the mean of r2SCAN and BEEF-vdW run on atomic oxygen on a +3.5% strained Ir(111) surface finished: O chemisorption energy at 1/4 ML = -1.93 eV, oxygen adsorption energy for the coverage step from 1/4 to 1/2 ML = -1.43 eV, differential Ead of O (θ from 1/2 to 1 ML) = -0.858 eV, change in surface work function upon adsorption of 1/4 ML = 0.03 eV, E(swapped) − E(unswapped) for the top two layers under oxygen = 0.00 eV/atom